- SiGe in #156: PBE lattice parameter a 3.961 Å, lattice constant c 12.99 Å
- Hf$_{2}$ZrTiO$_{8}$ in #6, substitutional Ta impurity at the Hf site (site 1 of 2), 1 in 4: PBEsol lattice parameter a 5.698 Å, unit-cell parameter b 3.377 Å, lattice constant c 7.289 Å, ⟨d⟩ from the doped site to its 7 NNs 2.068 Å, relative change in volume per atom -0.498 %